Calculations on Nb6RhAu [Pm-3] with r2SCAN+SOC yield a density of states within about 0.4 eV of the Fermi level of 0.963 states/eV per atom.
Calculations on Mg<sub>4</sub>Al<sub>7</sub>Ge [C2] (close pair) with DFT (r2SCAN) yield a density of states within about 0.4 eV of the Fermi level of 0.403 states/eV per atom.
With rVV10, we obtain for Zr2Fe8Si3Ge [Amm2] a computed band gap of 0.00 eV.
Calculations on substitutional copper on the magnesium site in MgRh<sub>3</sub>B [C2] (1 in 6) with optB86b-vdW (remark: doubtful: it includes the strain energy of another functional's geometry) yield a substitution energy of 1.29 eV.
With DFT (r2SCAN), we obtain for substitutional chlorine on the oxygen site in Hf<sub>2</sub>N<sub>2</sub>O [I4/mmm] (1 in 5) a lattice constant a of 4.017 Å, a lattice constant c of 10.90 Å, a mean distance from the doped site to its 2 nearest neighbours of 2.421 Å and a change in volume per atom of 2.563 %.
Calculations on neutral lanthanum on the calcium site in CaLa<sub>3</sub>Te<sub>4</sub> [P6<sub>3</sub>/mmc] (64-atom cell) with DFT (PBEsol) yield a density of states within about 0.4 eV of the Fermi level of 0.620 states/eV per atom.
With MACE-MPA-0+D3(BJ) (machine-learned potential), we obtain for Bi<sub>12</sub>SnO<sub>20</sub> [I23] a formation energy of -1.48 eV per atom.
Calculations on a neutral O vacancy (6-fold site) in Ca6MoO8 [Fm-3m] (30-atom cell) with GAM yield a density of states within about 0.4 eV of the Fermi level of 0.302 states/eV per atom, a spin polarisation near the Fermi level of 93.03 %, a net spin moment of the cell of 4 μB and a largest spin moment on one atom of 1.808 μB.
With SCAN, we obtain for a neutral hydrogen interstitial in BaPtAl<sub>6</sub> [P4/mmm] (32-atom cell, from the pure elements) (remark: doubtful: it includes the strain energy of another functional's geometry) a formation energy of 0.03 eV.
With PET-MAD-S 1.6 (machine-learned potential), we obtain for KLaSSe [R3m] a bulk modulus of 36 GPa.
With r2SCAN+SOC, we obtain for substitutional aluminum on the indium site (next to 6 Au and 4 Cu) in Au<sub>3</sub>CuIn<sub>2</sub> [P4mm] (1 in 8) (remark: doubtful: it includes the strain energy of another functional's geometry) a substitution energy of -0.49 eV.
With DFT-LDA, we obtain for the (11-20) surface of NaCd4As3 [R-3m] (11.1 Å film) (remark: doubtful: it includes the strain energy of another functional's geometry) a surface energy of 0.59 J/m².
With DFT (r2SCAN), we obtain for a neutral native niobium interstitial in ScAlNb<sub>2</sub>O<sub>8</sub> [Cm] (36-atom cell) a computed widest gap near the Fermi level of 3.011 eV and a computed gap between filled and empty levels of 0.197 eV.
With r2SCAN+rVV10, we obtain for substitutional molybdenum on the antimony site (site 2 of 2) in hexagonal GST-147 [P-3m1] (1 in 12) a lattice constant a of 4.254 Å, a lattice constant c of 23.96 Å, a mean distance from the doped site to its 6 nearest neighbours of 2.846 Å and a change in volume per atom of -1.174 %.
With DFT-LDA, we obtain for substitutional yttrium on the platinum site in Cu3Au-type TiPt<sub>3</sub> (1 in 24) (remark: doubtful: it includes the strain energy of another functional's geometry) a substitution energy of 1.19 eV.
Calculations on NbRu5Al4 [P4/mmm] with PET-OMAD-S (machine-learned potential) yield an elastic constant C44 of 107.7 GPa, a Poisson's ratio (Hill average) of 0.281, a longitudinal speed of sound in a polycrystal of 6.417 km/s, a transverse speed of sound in a polycrystal of 3.541 km/s and an elastic Debye temperature of 491.4 K.